Within r2SCAN+rVV10, SiMe3(NMe2) adsorbed on bare NiO(100) (coverage 0.73 per nm², intact) (remark: not checked against measurements; no Hubbard U) is found to have an adsorption energy (negative if bound) of -1.45 eV.

Al(CH3)3 adsorbed on Mo(110) with a precoverage of 2.9 (CH3)3CN nm⁻² (surface cell area 1.75 nm²) was studied in r2SCAN+rVV10//rev-vdW-DF2 (remark: the same calculation in rev-vdW-DF2 missed its lab check on clean surfaces; an adsorbed state may be short-lived), where its adsorption energy (negative if bound) equals -1.05 eV.